Computed values

formula & case & theory & Hirshfeld charge q(Ir) [e] & algebraically smallest Hirshfeld charge of an individual fluorine atom [e] & most positive Hirshfeld charge on a single F atom [e] & net Hirshfeld charge on the amido (NH2) group [e] & Hirshfeld N$_{α}$ − N$_{β}$ for the Ir atom & lowest Hirshfeld spin population among the fluorine atoms \\
\hline
gaseous IrF3(NH2)⁻ & triplet, anion of: amidotrifluoroiridium & ωB97X-D3(BJ) & 0.24 & -0.39 & -0.34 & -0.16 & 1.51 & 0.07 \\